First-principles data

Formula, Symmetry, Case, Method, Mean S 2p3/2 binding energy with a core hole [eV], Range of the S 2p3/2 binding energies over the sites [eV]
ordered AgTe0.25Se0.75S, P1, element: S, "r2SCAN, with a core hole", 162.32, 3.11